Simulation summary

compound; case; theory; remark; quadrupole coupling C_Q of ¹¹⁵In [MHz]
low-density amorphous InGaZnO4 (5.24 g/cm³); In atom (bonded to 5 O at 2.05 to 2.29 Å), defect-free, quenched sample 2; LAK on r2SCAN geometries; "such values missed their lab check, which had only other elements; a learned potential made the glass"; -186